Simulation summary

[r²SCAN] interstitial H near the amorphous-SiO2-on-amorphous-InGaZnO4 interface (model 2), amorphous InGaZnO4 layer, 5.1 Å away from interface 2, bonded to 1 oxygen when the charge is +1 and to 1 gallium when it is -1 (remark: one site in one model; one charge is only metastable; the same calculation in HSE06 missed its lab check): transition level above valence band of amorphous InGaZnO4 (+1/-1) = 2.87 eV